First-principles data

When melt-quenched amorphous Hf–La–Sr–Si–O (20.5 at.% Hf, 8.3 at.% La, 4 at.% Sr, 3.2 at.% Si and 64 at.% O) is calculated with r2SCAN with HSE06's shift (remark: a learned potential made the glass), the calculated band gap energy by the Tauc method is 5.57 eV and the real part of the refractive index at 633 nm is 1.976.
When amorphous Sb40Ge28Te17S15 is calculated with r2SCAN with HSE06's shift (remark: a learned potential made the glass; this method failed a lab check: Tauc gap, between like materials), the calculated band gap energy by the Tauc method is 0.345 eV.
We ran r2SCAN with HSE06's shift on melt-quenched amorphous Hf–Nb–Ta–O (19.8 at.% Hf, 7.8 at.% Nb, 3.8 at.% Ta and 68.6 at.% O) (remark: a learned potential made the glass) and found that its calculated band gap energy by the Tauc method is 4.41 eV and its real part of the refractive index at 633 nm is 2.144.
We ran r2SCAN with HSE06's shift on amorphous Si73B27 oxynitride with 35% N (remark: a learned potential made the glass) and found that its calculated band gap energy by the Tauc method is 5.23 eV and its real part of the refractive index at 633 nm is 1.629.
When melt-quenched amorphous Al–Zr–O (30.3 at.% Al, 8.1 at.% Zr and 61.6 at.% O) is calculated with r2SCAN with HSE06's shift (remark: a learned potential made the glass), the calculated band gap energy by the Tauc method is 5.43 eV and the real part of the refractive index at 633 nm is 1.815.
We ran r2SCAN with HSE06's shift on melt-quenched amorphous Hf–Al–Zr–O (18.3 at.% Hf, 11.3 at.% Al, 5.6 at.% Zr and 64.8 at.% O) (remark: a learned potential made the glass) and found that its calculated band gap energy by the Tauc method is 5.64 eV and its real part of the refractive index at 633 nm is 1.983.
We ran r2SCAN with HSE06's shift on melt-quenched amorphous Zr–Ti–O (28.3 at.% Zr, 5 at.% Ti and 66.7 at.% O) (remark: a learned potential made the glass) and found that its calculated band gap energy by the Tauc method is 4.46 eV and its real part of the refractive index at 633 nm is 2.236.
We ran r2SCAN with HSE06's shift on amorphous In84W16 oxide (remark: a learned potential made the glass) and found that its calculated band gap energy by the Tauc method is 3.03 eV and its real part of the refractive index at 633 nm is 2.116.